## Sr3LaP3 [P2_13, #198], (1 1 0) face, P termination above Sr2P
r²SCAN+rVV10 results
outer atoms move out from slab middle (P): -0.23 Å

## CaPtIn [Pnma, #62], (1 0 0) face, Ca termination above In
DFT-r2SCAN results
outer atoms move out from slab middle (Ca): -0.21 Å

## L12 Pt3Zn [Pm-3m, #221], (1 1 0) face, half a plane of Pt termination above PtZn
DFT-r2SCAN results
outer atoms move out from slab middle (Pt): -0.24 Å

## SrAuAl2 [Cmcm, #63], (0 0 1) face, Al termination above SrAu
DFT-r2SCAN results
outer atoms move out from slab middle (Al): -0.17 Å

## neodymium bismuthide [Fm-3m, #225], (1 1 0) face, half a plane of NdBi termination above NdBi
r²SCAN+rVV10 results
outer atoms move out from slab middle (Nd): -0.26 Å
outer atoms move out from slab middle (Bi): 0.03 Å

## Sc3RuSi3 [Pnma, #62], (0 0 1) face, Si termination above Sc
DFT-r2SCAN results
outer atoms move out from slab middle (Si): -0.26 Å

## beta-silicon nitride, (0001) face, Si3N4 termination above Si3N4
DFT-r2SCAN results
outer atoms move out from slab middle (Si): -0.21 Å

## Sr5Bi2Te2S6 [P-3m1, #164], (0001) face, Te termination above Bi
r²SCAN+rVV10 results
outer atoms move out from slab middle (Te): 0.01 Å